Simulation summary

[r2SCAN] alpha-Al2O3, Pt incorporated on the Al sublattice, 1/16 substitution: lattice parameter along the a axis = 4.802 Å, unit-cell parameter c = 13.10 Å, ⟨d⟩ from the doped site to its 6 NNs = 2.086 Å, change in average atomic volume = 2.809 %
[r2SCAN] Sc3YSb4 (Cmmm): lattice parameter along the a axis = 8.447 Å, b = 11.95 Å, unit-cell parameter c = 4.227 Å, mass density = 5.534 g cm⁻³, average nearest-neighbor distance = 2.958 Å, average distance from Sb to its 6 nearest neighbors = 2.988 Å
[r2SCAN] VTi3C2P2 (P3m1): lattice parameter along the a axis = 3.153 Å, unit-cell parameter c = 11.29 Å
[r2SCAN] ScZn3InO6 (R3m), Zr substituting for In, 1 in 4: lattice parameter along the a axis = 3.369 Å, unit-cell parameter c = 41.87 Å, ⟨d⟩ from the doped site to its 6 NNs = 2.139 Å, change in average atomic volume = 0.665 %